Computed values

transfer of CH2CHCH from adsorbed Ir(CH2CHCH) to the Ir(211) surface, leaving an Ir adatom was studied in harmonic transition-state theory on r²SCAN+rVV10//rev-vdW-DF2 (remark: the same calculation in rev-vdW-DF2 missed its lab check on barriers), where its base-10 logarithm of the forward reaction rate constant in s⁻¹ at 200 °C equals 4.4, its base-10 logarithm of the forward reaction rate constant in s⁻¹ at 300 °C equals 5.9, its base-10 logarithm of the forward reaction rate constant in s⁻¹ at 400 °C equals 6.9 and its log10 of the reverse rate constant in s⁻¹ at 300 °C, per site at unit coverages equals 6.5.
Within harmonic transition-state theory on optB88-vdW//rev-vdW-DF2, the reaction Zn(C2H5)(hfac)* → Zn(hfac)* + C2H5* on Ru(0001) (hfac: hexafluoroacetylacetonate) (remark: the same calculation in rev-vdW-DF2 missed its lab check on barriers; no saddle, as the path falls straight to the products) is found to have a base-10 logarithm of the forward reaction rate constant in s⁻¹ at 200 °C of 8.5, a base-10 logarithm of the forward reaction rate constant in s⁻¹ at 300 °C of 9.0, a base-10 logarithm of the forward reaction rate constant in s⁻¹ at 400 °C of 9.4, a log10 of the reverse rate constant in s⁻¹ at 300 °C, per site at unit coverages of 7.6 and a log10 of the probability of reaction per surface impingement from the gas at 300 °C of 0.0.
Within harmonic transition-state theory on RPBE//rev-vdW-DF2, the reaction N(CH3)2* → CH3NCH2* + H* on Si-terminated ZrSi2(021) (axes c < a < b) is found to have a base-10 logarithm of the forward reaction rate constant in s⁻¹ at 200 °C of -0.3, a base-10 logarithm of the forward reaction rate constant in s⁻¹ at 300 °C of 2.0, a base-10 logarithm of the forward reaction rate constant in s⁻¹ at 400 °C of 3.7 and a log10 of the reverse rate constant in s⁻¹ at 300 °C, per site at unit coverages of 4.4.
Within harmonic transition-state theory on RPBE//rev-vdW-DF2, the reaction Ni(Cp)* + H* → Ni* + CpH* on Al/Ni-terminated NiAl(110) (remark: the saddle is only one stage's, and another may be higher; DFT didn't follow the whole path) is found to have a log10 of the forward rate constant in s⁻¹ at 200 °C, per site at unit coverages of -18.5, a log10 of the forward rate constant in s⁻¹ at 300 °C, per site at unit coverages of -13.1, a log10 of the forward rate constant in s⁻¹ at 400 °C, per site at unit coverages of -9.4 and a log10 of the reverse rate constant in s⁻¹ at 300 °C, per site at unit coverages of 5.1.
CH3OH* → CH3O* + H* on ethylbenzene-precovered Mo(110) (1.7 molecules/nm²) (1.75 nm² cell, PhEt: ethylbenzene) was studied in harmonic transition-state theory on RPBE//rev-vdW-DF2 (remark: the search may have missed a lower arrangement of the layer; the reactant is unbound in this method, so this means little), where its base-10 logarithm of the forward reaction rate constant in s⁻¹ at 200 °C equals 10.7, its base-10 logarithm of the forward reaction rate constant in s⁻¹ at 300 °C equals 11.1 and its base-10 logarithm of the forward reaction rate constant in s⁻¹ at 400 °C equals 11.3.
the reaction SiI* → I* + Si* on Ru/Si-terminated CsCl-type RuSi(110) was studied in harmonic transition-state theory on optB88-vdW//rev-vdW-DF2 (remark: the same calculation in rev-vdW-DF2 missed its lab check on barriers), where its base-10 logarithm of the forward reaction rate constant in s⁻¹ at 200 °C equals 9.1, its base-10 logarithm of the forward reaction rate constant in s⁻¹ at 300 °C equals 9.7, its base-10 logarithm of the forward reaction rate constant in s⁻¹ at 400 °C equals 10.1 and its log10 of the reverse rate constant in s⁻¹ at 300 °C, per site at unit coverages equals 8.9.
Within harmonic transition-state theory on optB88-vdW//rev-vdW-DF2, loss of one F atom from adsorbed SiFI2 to the surface, forming SiI2* and F*, on Si-terminated CoSi2(111) (remark: the same calculation in rev-vdW-DF2 missed its lab check on barriers) is found to have a base-10 logarithm of the forward reaction rate constant in s⁻¹ at 200 °C of 7.5, a base-10 logarithm of the forward reaction rate constant in s⁻¹ at 300 °C of 8.4, a base-10 logarithm of the forward reaction rate constant in s⁻¹ at 400 °C of 9.0 and a log10 of the reverse rate constant in s⁻¹ at 300 °C, per site at unit coverages of 9.8.
the dissociation of adsorbed Al(C2H5)(acac) into adsorbed Al(C2H5) and adsorbed acac on Al/Ir-terminated IrAl(110) (acac: acetylacetonate) was studied in harmonic transition-state theory on rev-vdW-DF2 (remark: this method missed its lab check on barriers; the saddle has no imaginary mode on a rigid slab; the surface itself rearranges; a much lower path may exist), where its base-10 logarithm of the forward reaction rate constant in s⁻¹ at 200 °C equals -1.3, its base-10 logarithm of the forward reaction rate constant in s⁻¹ at 300 °C equals 1.3, its base-10 logarithm of the forward reaction rate constant in s⁻¹ at 400 °C equals 3.1 and its log10 of the reverse rate constant in s⁻¹ at 300 °C, per site at unit coverages equals 7.5.
the reaction cyclo[C(CH2CH3)(SiH)CHCHCHCH]* → cyclo[C(CH2CH3)(Si)CHCHCHCH]* + H* on Ni/Si-terminated NiSi(010) (axes b < a < c) was studied in harmonic transition-state theory on r²SCAN+rVV10//rev-vdW-DF2 (remark: the same calculation in rev-vdW-DF2 missed its lab check on barriers), where its base-10 logarithm of the forward reaction rate constant in s⁻¹ at 200 °C equals 9.4, its base-10 logarithm of the forward reaction rate constant in s⁻¹ at 300 °C equals 10.0, its base-10 logarithm of the forward reaction rate constant in s⁻¹ at 400 °C equals 10.5 and its log10 of the reverse rate constant in s⁻¹ at 300 °C, per site at unit coverages equals 8.7.
Within harmonic transition-state theory on RPBE//rev-vdW-DF2, the C–H activation step C5H6(a) → C5H5(a) + H(a) on tungsten (110) is found to have a base-10 logarithm of the forward reaction rate constant in s⁻¹ at 200 °C of 11.1, a base-10 logarithm of the forward reaction rate constant in s⁻¹ at 300 °C of 11.5, a base-10 logarithm of the forward reaction rate constant in s⁻¹ at 400 °C of 11.7, a log10 of the reverse rate constant in s⁻¹ at 300 °C, per site at unit coverages of 5.4 and a log10 of the probability of reaction per surface impingement from the gas at 300 °C of 0.0.
Within harmonic transition-state theory on optB88-vdW//rev-vdW-DF2, the reaction CH3N(C)CHCH(O)N(CH)CH3* → CH3N(C)CH(O)CHN(C)CH3* + H* on Co(0001) (remark: the same calculation in rev-vdW-DF2 missed its lab check on barriers) is found to have a base-10 logarithm of the forward reaction rate constant in s⁻¹ at 200 °C of 12.0, a base-10 logarithm of the forward reaction rate constant in s⁻¹ at 300 °C of 12.2, a base-10 logarithm of the forward reaction rate constant in s⁻¹ at 400 °C of 12.4 and a log10 of the reverse rate constant in s⁻¹ at 300 °C, per site at unit coverages of 6.3.
the surface reaction CH3O* → CH3* + O* on the Si-terminated IrSi(011) surface (axes b < a < c) was studied in harmonic transition-state theory on r²SCAN+rVV10//rev-vdW-DF2 (remark: the same calculation in rev-vdW-DF2 missed its lab check on barriers), where its base-10 logarithm of the forward reaction rate constant in s⁻¹ at 200 °C equals -11.7, its base-10 logarithm of the forward reaction rate constant in s⁻¹ at 300 °C equals -7.6, its base-10 logarithm of the forward reaction rate constant in s⁻¹ at 400 °C equals -4.6 and its log10 of the reverse rate constant in s⁻¹ at 300 °C, per site at unit coverages equals -7.3.
the reaction of adsorbed cyclo[CCHCHCHCHCH] with adsorbed O to adsorbed cyclo[CCCHCHCHCH] and OH on Rh(211) was studied in harmonic transition-state theory on optB88-vdW//rev-vdW-DF2 (remark: the same calculation in rev-vdW-DF2 missed its lab check on barriers), where its log10 of the forward rate constant in s⁻¹ at 200 °C, per site at unit coverages equals 1.3, its log10 of the forward rate constant in s⁻¹ at 300 °C, per site at unit coverages equals 3.4, its log10 of the forward rate constant in s⁻¹ at 400 °C, per site at unit coverages equals 4.8 and its log10 of the reverse rate constant in s⁻¹ at 300 °C, per site at unit coverages equals 3.3.
the decomposition of surface-bound CHCHCHCHCC to surface-bound CCHCHCHCC and hydrogen adatom on Cu(111) was studied in harmonic transition-state theory on r²SCAN+rVV10//rev-vdW-DF2 (remark: the same calculation in rev-vdW-DF2 missed its lab check on barriers), where its base-10 logarithm of the forward reaction rate constant in s⁻¹ at 200 °C equals 5.4, its base-10 logarithm of the forward reaction rate constant in s⁻¹ at 300 °C equals 6.7, its base-10 logarithm of the forward reaction rate constant in s⁻¹ at 400 °C equals 7.7 and its log10 of the reverse rate constant in s⁻¹ at 300 °C, per site at unit coverages equals 6.5.
the reaction Mo(CH3C(CH2)(CH3)N)* → Mo* + CH3C(CH2)(CH3)N* on Si-terminated tetragonal MoSi2(112) was studied in harmonic transition-state theory on r²SCAN+rVV10//rev-vdW-DF2 (remark: the same calculation in rev-vdW-DF2 missed its lab check on barriers; no saddle, and the path may rise further), where its base-10 logarithm of the forward reaction rate constant in s⁻¹ at 200 °C equals 5.0, its base-10 logarithm of the forward reaction rate constant in s⁻¹ at 300 °C equals 6.2 and its base-10 logarithm of the forward reaction rate constant in s⁻¹ at 400 °C equals 7.1.
the elementary step *NbF → *Nb + *F on the Si-terminated (10-12) surface of NbSi2 was studied in harmonic transition-state theory on rev-vdW-DF2 (remark: this method missed its lab check on barriers; the saddle has no imaginary mode on a rigid slab; an earlier saddle may be higher), where its base-10 logarithm of the forward reaction rate constant in s⁻¹ at 200 °C equals 3.1, its base-10 logarithm of the forward reaction rate constant in s⁻¹ at 300 °C equals 4.8 and its base-10 logarithm of the forward reaction rate constant in s⁻¹ at 400 °C equals 6.0.